ωB97M-V/SMD//B3LYP-D4 predicts that the intermediate in the aqueous cleavage of the Si-B bond of Si(OH)3-BH3⁻ (a cluster model of boron-doped silicon) by HF (3 further explicit waters, etchant at 1 mol/L, direct path with no adduct; at this point: with the bond whole) has a Wiberg bond index of the Si–B bond to the leaving group of 0.36, an IAO atomic charge at the Si centre of 1.85 e and a partial charge on the leaving boron from intrinsic atomic orbital analysis of -0.37 e.
ωB97M-V/SMD//B3LYP-D4 predicts that the second transition state in the aqueous cleavage of the Si-B bond of Si(OH)3-BH3⁻ (a cluster model of boron-doped silicon) by HF (3 further explicit waters, etchant at 1 mol/L, direct path with no adduct; at this point: Si-F forms and Si-B breaks) has a Wiberg bond index of the Si–B bond to the leaving group of 0.18, an IAO atomic charge at the Si centre of 1.88 e, a partial charge on the leaving boron from intrinsic atomic orbital analysis of -0.29 e and a Si-F Wiberg bond order (forming bond) of 0.14.